DFT results

formula; symmetry; case; theory; result
Ag₈Te₃Se; P1; -; r²SCAN; "crystallographic density D_x 8.122 g/cc; ⟨d_NN⟩ 2.751 angstrom; a 4.535 angstrom; b-axis lattice constant 7.390 angstrom; lattice parameter c 8.082 angstrom; mean Te–neighbor distance (6 nearest neighbors) 2.864 angstrom"
MgYAuGa; F4̄3m; -1% axial strain in the [110] direction; r²SCAN; computed bandgap energy 0.0 eV
Ta5Pt; Cmmm; -; r²SCAN; "a 4.611 angstrom; b-axis lattice constant 13.51 angstrom; lattice parameter c 3.348 angstrom; crystallographic density D_x 17.51 g/cc; ⟨d_NN⟩ 2.796 angstrom; mean Pt–neighbor distance (14 nearest neighbors) 3.010 angstrom"
1T-MnSe₂; -; +1.5% equibiaxial strain in (0001); r2SCAN+rVV10; "a 3.626 angstrom; lattice parameter c 5.553 angstrom; crystallographic density D_x 5.591 g/cc; ⟨d_NN⟩ 2.499 angstrom; shortest center-to-vertex distance in the Se coordination polyhedron 2.499 angstrom; d_max from Se to its first coordination shell 2.499 angstrom"
Ba₂HgO₂Br₂; C2/m; -; HSE; volume 27 Å^3/atom
LiScC; F4̄3m; -; HSE; computed smallest valence-to-conduction band gap at the same k-point 1.726 eV
RuPtRhAl₃; Amm2; -; r²SCAN; "D(E) averaged from about 0.2 eV below to about 0.2 eV above E_F 0.357 states/eV per atom; isotropically averaged Drude plasma energy 3.573 eV; ρ_0λ averaged over transport directions 18.88 10⁻¹⁶ Ω m²"
trirutile MgBi₂O₆; -; -0.5% equibiaxial strain in (001); GGA-PBEsol; "strain energy 0.412 meV per atom; mean in-plane stress σ_∥ (positive = tensile) -1.040 GPa"
MgCd2Zn3Se6; Pmm2; -; HSE; computed bandgap energy 2.1 eV
AuF; I41/amd; -; r²SCAN; volume 19 Å^3/atom
SnPbGe₄; Imm2; [010], [100] shear strain component = +2.25%; r²SCAN; lowest optical-branch frequency at the BZ center (negative for an imaginary mode) 34.78 cm⁻¹
AgSc₂AsSe₂; I4̄m2; -; PBE0; computed bandgap energy 2.6 eV